Calculated properties

solid Ta(C5H15N2Si)2Cl3 (C5H15N2Si has SMILES CN(C)[N-][Si](C)(C)C), molecular crystal, space group P21/c, 8 formula units per primitive cell | r²SCAN+rVV10//rev-vdW-DF2 (remark: the same calculation in rev-vdW-DF2 missed its lab check on differences between like compounds) | static sublimation energy (no vibrations) 139.8 kJ/mol | sublimation enthalpy at 298 K (estimated as the static energy minus 2RT) 134.8 kJ/mol